First-principles data

surface-hydroxylated (0001) α-Al2O3 (areal density of bridging OH = 15.3 nm⁻²), surface O atom (bonded to H and 2 Al, and to Ni of the adsorbate; donating 2 H bonds to O; 0.1 Å above the adsorbate-free surface's top heavy atom) beside the adsorbed product of the step Ni(CO)4 → Ni(CO)3* + CO, areal coverage of 0.73 per square nanometer / r2SCAN+rVV10 (remark: the product may have lower forms) / d_O-H: 0.98 angstrom / min. O-Al bond distance: 1.86 angstrom / O-Al bond length (max): 2.02 angstrom / oxygen–nickel bond distance to the adsorbate: 2.12 angstrom / shortest H···O distance as hydrogen-bond donor: 2.03 angstrom
AlN(0001), with OH on three in four of the top Al atoms and H2O on the rest, surface O atom (bonded to H and Al, and to Mo of the adsorbate; donating an H bond to O; 0.1 Å above the adsorbate-free surface's top heavy atom) beside intact adsorbed MoO2Cl2, coverage 1.00 per nm² / r2SCAN+rVV10 (remark: the slab has an unscreened polarization field; the surface is metastable, as it has a lower form) / d_O-H: 1.03 angstrom / d_O-Al: 1.84 angstrom / oxygen–molybdenum bond distance to the adsorbate: 2.16 angstrom / length of the hydrogen bond donated to oxygen, measured between H and the acceptor: 1.55 angstrom
non-crystalline Ta2O5 carrying 4.7 OH per nm² of surface, surface O atom (bonded to H and Ta, and to Ta of the adsorbate; level with the adsorbate-free surface's top heavy atom) beside the adsorbed product of the step O-H* + O-Ta(NMe2)4* → (O)2Ta(NMe2)3* + HNMe2 (earlier: Ta(NMe2)5 binds at O-H and loses NMe2 as HNMe2), areal coverage of 0.79 per square nanometer / r2SCAN+rVV10 (remark: one small patch, and a learned potential made the glass; the surface is metastable, as it has a lower form; the product may have lower forms) / d_O-H: 0.96 angstrom / d_O-Ta: 2.11 angstrom / oxygen–tantalum bond distance to the adsorbate: 2.25 angstrom
bare Rh(111), O atom (in OH; bonded to H, and to 3 Rh of the surface) of the adsorbed product of the step H2O → OH* + H* (H2O dissociates at a bond to H), coverage 1.01 per nm² / r2SCAN+rVV10 (remark: the product may have lower forms) / d_O-H: 0.96 angstrom / O–Rh bond length to the surface: 2.14 angstrom / vertical position with respect to the top non-H surface atom prior to adsorption: 1.5 angstrom
amorphous InGaZnO4 with 6.9 OH per nm², O atom (in C2H7GaNO; bonded to H and Ga; accepting an H bond from O) of the adsorbed product of the step O-Ga(NMe2)2* + H2O → O-Ga(NMe2)(OH)* + HNMe2 (earlier: Ga(NMe2)3 monomer binds at O-H and loses NMe2 as HNMe2), coverage 0.86 per nm² / r2SCAN+rVV10 (remark: one small patch, and a learned potential made the glass; the surface is metastable, as it has a lower form; the product may have lower forms) / d_O-H: 0.96 angstrom / d_O-Ga: 1.82 angstrom / H···acceptor distance of the hydrogen bond accepted from O: 1.84 angstrom / vertical position with respect to the top non-H surface atom prior to adsorption: 0.1 angstrom
hydroxylated monoclinic HfO2(001), with 7.6 bridging OH per nm², surface O atom (bonded to H and 2 Hf, and to Hf of the adsorbate; 0.2 Å above the adsorbate-free surface's top heavy atom) beside the adsorbed product of the step O-Hf(NMe2)3* + H2O → O-Hf(NMe2)2(OH)* + HNMe2 (earlier: Hf(NMe2)4 binds at O-H and loses NMe2 as HNMe2), coverage 0.95 per nm² / r2SCAN+rVV10 (remark: the product may have lower forms) / d_O-H: 0.97 angstrom / min. O-Hf bond distance: 2.16 angstrom / O-Hf bond length (max): 2.52 angstrom / oxygen–hafnium bond distance to the adsorbate: 2.18 angstrom
(0001)-oriented hexagonal La2O3 with a hydroxylated surface carrying 10.0 OH sites per nm², surface O atom (bonded to H and 2 La, and to Zr of the adsorbate; level with the adsorbate-free surface's top heavy atom) beside the adsorbed product of the step O-Zr(NMe2)3* + H2O → O-Zr(NMe2)2(OH)* + HNMe2 (earlier: Zr(NMe2)4 binds at O-H and loses NMe2 as HNMe2), areal coverage of 0.83 per square nanometer / r2SCAN+rVV10 (remark: one of several forms of this termination; the surface is metastable, as it has a lower form; the product may have lower forms) / d_O-H: 0.96 angstrom / min. O-La bond distance: 2.55 angstrom / O-La bond length (max): 2.56 angstrom / oxygen–zirconium bond distance to the adsorbate: 2.25 angstrom